Within ωB97X-D3(BJ), gaseous (SiCl3)2O (name: hexachlorodisiloxane) is found to have a Hirshfeld charge q(Cl) per atom of -0.08 e, a Hirshfeld charge q(Si) per atom of 0.42 e and an O partial atomic charge (Hirshfeld) of -0.34 e.